DFT results

At the HSE06 on r²SCAN geometries level, an O atom (bonded to 1 In, 1 Ga and 1 Zn; 3.31 Å from the defect) at an O vacancy (charge 0; the missing O was bonded to 1 In, 2 Ga and 1 Zn; nearest metals Zn at 1.5 Å, Ga at 1.7 Å, Ga at 2.3 Å, In at 2.4 Å and Ga at 3.7 Å) in amorphous InGaZnO4 of low density (5.53 g/cm³) (remark: such values missed their lab check; a learned potential made the glass) shows a ¹⁷O quadrupolar coupling constant C_Q of 5.26 MHz.